When ordered In0.5Ga0.5As0.5Sb0.5 (P3m1, No. 156) is calculated with GGA-PBEsol, the density of states within about 0.2 eV of the Fermi level is 0.116 states/eV per atom.
We ran HSE06+D3 on 4H-tin(IV) sulfide and found that its lattice constant a is 3.649 Å, its lattice constant c is 12.17 Å, its density is 4.326 g/cm³, its mean distance to the nearest neighbour is 2.557 Å, its shortest distance from Sn to its first shell of neighbours is 2.557 Å and its longest distance from Sn to its first shell of neighbours is 2.557 Å. Experiment gives it a = 3.645 Å (4H). Experiment gives SnS2 (berndtite, P-3m1) a density of 4.5 g/cm³ (synthetic).
We ran r²SCAN on CrOF2 (P4/mmm, No. 123) (remark: not the ground state) and found that its formation energy is -2.45 eV per atom.
When Zr2Co2Ag (P4/mbm, No. 127) is calculated with r²SCAN, the density is 8.385 g/cm³, the mean distance to the nearest neighbour is 2.637 Å, the lattice constant a is 7.179 Å, the lattice constant c is 3.137 Å and the mean distance from the Zr site to its 6 nearest neighbours is 2.634 Å.
We ran r²SCAN on Ba2CdSeO6 (Fm-3m, No. 225) and found that its reflectance at 589 nm is 13.88 %, its refractive index at 589 nm is 2.156, its extinction coefficient at 589 nm is 0.231, its refractive index at 193 nm is 2.500 and its extinction coefficient at 193 nm is 0.361.
When Nb8Rh (Fmmm, No. 69) is calculated with r²SCAN, the volume is 17.4 Å³ per atom.
We ran LDA on Ru4Pd4Ni (I4/mmm, No. 139) (uniaxial strain ε = +1% along [001]) and found that its density of states within about 0.2 eV of the Fermi level is 1.480 states/eV per atom.
When MgHgZnS3 (P3m1, No. 156) is calculated with LDA, the theoretical band gap is 1.00 eV.
We ran LDA on C2N2O6S2 (C2/c, No. 15) (pressure: 4.5 GPa) and found that its mean electron effective mass is 2.74 electron masses.
We ran r²SCAN on CoNiAl6 (P-6m2, No. 187) and found that its volume is 13.9 Å³ per atom.
When Pt2Cu2Zn (R-3m, No. 166) is calculated with PET-OMat-S (machine-learned potential), the elastic constant C44 is 40.79 GPa, the Poisson's ratio (Hill average) is 0.338, the longitudinal speed of sound in a polycrystal is 4.230 km/s, the transverse speed of sound in a polycrystal is 2.095 km/s and the elastic Debye temperature is 290.6 K.
We ran PET-OMat-S (machine-learned potential) on RhCu2Al4 (Cmmm) and found that its lowest optical phonon at the zone centre (negative if imaginary) is 98.23 cm⁻¹.
When TlAu2Sb (P4/mmm, No. 123) is calculated with r²SCAN, the density of states within about 0.2 eV of the Fermi level is 0.418 states/eV per atom and the mean Fermi velocity is 9.976 10⁵ m/s.
We ran LAK on Cs2TiClBr5 (I4mm, No. 107) (remark: doubtful: it includes the strain energy of another functional's geometry) and found that its formation energy is -1.97 eV per atom.
We ran r²SCAN on Co2RuAl4 (R3m, No. 160) (remark: doubtful: the average over energy may be far from the value at the Fermi level itself, and can even change the other way) and found that its density of states within about 0.2 eV of the Fermi level is 0.491 states/eV per atom.
We ran SevenNet-0 (machine-learned potential) on V8Al (Immm) and found that its shear modulus (Hill average) is 17.63 GPa, its Young's modulus (Hill average) is 51.11 GPa, its elastic constant C11 is 227.4 GPa, its elastic constant C12 is 138.2 GPa, its elastic constant C13 is 131.8 GPa and its elastic constant C33 is 246.1 GPa.
When CoMn2NbO6 (P1, No. 1) is calculated with HSE, the volume is 11.1 Å³ per atom.
We ran PET-OMat-S (machine-learned potential) on MgZr3C2 (P63/mmc, No. 194) (remark: without LO-TO splitting) and found that its highest zone-center phonon frequency is 567 cm⁻¹.
When ordered SnSe0.4Te0.6 (Immm, No. 71) (at the lattice parameters of Pb5Se2Te3) is calculated with HSE, the theoretical band gap is 0.24 eV.
When γ-metallic uranium is calculated with PET-OMat-S (machine-learned potential) (remark: doubtful: the cell is unstable against strain in DFT), the elastic constant C11 is 33.24 GPa, the elastic constant C12 is 137.9 GPa and the elastic constant C44 is 19.92 GPa.
When Sr6LiMgIn4 (C2/m, No. 12) is calculated with PET-OMAD-S (machine-learned potential), the volume is 32.8 Å³ per atom.
When ordered AlP0.4As0.6 (I-4m2, No. 119) is calculated with GFN1-xTB (tight binding), the bulk modulus is 69 GPa.
We ran SevenNet-l3i5+D3(BJ) (machine-learned potential) on Rb5RhSeO2 (P4/mmm, No. 123) and found that its elastic constant C44 is 5.69 GPa, its Poisson's ratio (Hill average) is 0.328, its longitudinal speed of sound in a polycrystal is 3.096 km/s, its transverse speed of sound in a polycrystal is 1.568 km/s and its elastic Debye temperature is 165.0 K.
When B3AlN3As (Pmm2, No. 25) is calculated with PET-OMat-S (machine-learned potential) (remark: without LO-TO splitting), the highest zone-center phonon frequency is 1101 cm⁻¹.
When Co4AgAl5 (P4/mmm, No. 123) is calculated with MS-B86bl (remark: doubtful), the density of states within about 0.2 eV of the Fermi level is 0.445 states/eV per atom.
We ran r²SCAN on B5P2As2Sb (R3m) and found that its density is 4.690 g/cm³, its mean distance to the nearest neighbour is 2.021 Å, its lattice constant a is 3.383 Å, its lattice constant c is 41.54 Å and its mean distance from the B site to its 4 nearest neighbours is 2.075 Å.
We ran LDA on Ti2CoPd2Si4 (P-3m1) and found that its density of states within about 0.2 eV of the Fermi level is 0.580 states/eV per atom.
We ran MACE-MPA-0 (machine-learned potential) on Rh3Ni5 (Cmmm) and found that its shear modulus (Hill average) is 94.64 GPa, its Young's modulus (Hill average) is 247.6 GPa, its Poisson's ratio (Hill average) is 0.308, its longitudinal speed of sound in a polycrystal is 5.803 km/s, its transverse speed of sound in a polycrystal is 3.057 km/s and its elastic Debye temperature is 440.3 K.
We ran optB86b-vdW+U on Mn2GeCl6 (C2/m, No. 12) (90° spiral magnetic order) and found that its largest spin moment on one atom is 4.641 μB and its energy relative to the parallel start is -0.367 meV per Mn atom.
When Fe2Mn (Cmcm, No. 63) is calculated with GGA-PBEsol, the volume is 10.0 Å³ per atom.
We ran HSE on Ru2Ni4CoCu (C222, No. 21) and found that its volume is 11.2 Å³ per atom.
We ran optB88-vdW on NbPt6Sn (P4/mmm, No. 123) and found that its density of states within about 0.2 eV of the Fermi level is 0.688 states/eV per atom.